DFT results

gallium nitride, Pt at an interstitial site (Ptᵢ), charge +4, atom: N with 3 Ga at 1.95 to 2.00 Å and 1 Pt at 2.08 Å, 2.1 Å from the defect by PBEsol ΔSCF on r²SCAN geometries (remark: such values missed their lab check) => core-level N 1s binding-energy shift (relative to the perfect crystal) 1.67 eV
bare (-111) surface of monoclinic HfO₂, N atom (in C2H6N; bonded to 2 C, and to Hf of the surface) of the adsorbed product of the step ZrCp(NMe2)3 → Zr(C5H5)(NMe2)2* + NMe2*, areal coverage of 0.76 per square nanometer by PBEsol ΔSCF on r²SCAN+rVV10 geometries (remark: not checked against measurements; the product may have lower forms) => core-level N 1s binding-energy shift (relative to N bonded to 2 C and Zr in gaseous ZrCp(NMe2)3, a mean over 3 such atoms) -0.64 eV
quartz (silica) [P3₂21, #154], Tc substitutional on Si (Tc_Si), charge +1, spin 1, about C2 symmetry, nucleus: Si with 4 O at 1.59 to 1.66 Å, 3.23 Å from the atom with the most spin, mean of 2 alike by DD-PBE0 on HSE06 geometries => net spin on the atom (in its Voronoi cell) 0.006 electrons
Si(111), with one F on each top Si atom, N atom (bonded to 2 C, and to Si of the surface) of intact adsorbed pyridine, coverage 0.87 per nm² by r²SCAN on r²SCAN+rVV10 geometries (remark: an idealized termination) => Bader charge of N (ground state) -1.51 e, Bader charge of N (with the core hole, counting its charge) -1.31 e, adsorbate's gain of Bader electrons with the core hole (which overstates the charge transfer) 0.19
the aqueous conversion of [Ce(C2H5O7P2)(H2O)6] (dodecahedral, doublet, ligand bound by 2 phosphoryl O, protonated at alcohol O and phosphoryl O) to [Ce(C2H5O7P2)(H2O)7] (capped square antiprismatic, doublet, ligand bound by 2 phosphoryl O, protonated at alcohol O and phosphoryl O), balanced by liquid water; ligand, in any protonation state: 1-hydroxyethane-1,1-diphosphonate by LC-ωPBE-D3(BJ)/SMD//B3LYP-D4 with no outer waters (remark: not checked against measurements) => standard Gibbs energy change at 25 °C 23.0 kJ/mol
hydroxylated (0001) surface of α-Al₂O₃ at a bridging OH coverage of 15.3 nm⁻², band of the umbrella of CH3 bonded to Al (the higher in wavenumber of 2 such; 4 modes per cell) at the reacting site after the step O-SiMe3* + Al2Me6 → O-Al2Me5* + SiMe4 (earlier: SiMe3(NMe2) binds at O-H and loses NMe2 as HNMe2), slab model with a cell area of 1.4 nm² by r²SCAN+rVV10 (remark: not checked against measurements; the product may have lower forms) => infrared intensity (per cell, field normal to the surface) 50 km/mol
gas-phase dissociative electron attachment e⁻ + Sn(Me-amd)2 → Sn(Me-amd) + Me-amd⁻, Me-amd: N,N'-dimethylacetamidinato by r²SCAN-D4//ωB97X-D3(BJ) (remark: not checked against measurements) => thermochemical threshold energy at 0 K 1.35 eV
MgSiO₃ in non-crystalline form, reaction Mg-O + H2 → Mg-H + H-O of one molecule with one Mg-O bond, a single bond of length 2.01 Å selected for low TS energy, target Mg bound to 4 O, departing O bound to 1 Si plus 3 Mg at 88°, 91° and 122° from the bond by PBE0-D3(BJ) on r²SCAN+rVV10 geometries (remark: a learned potential made the glass; a higher saddle may lie on the way) => calculated gap of the cell at Γ (at the transition state) 5.70 eV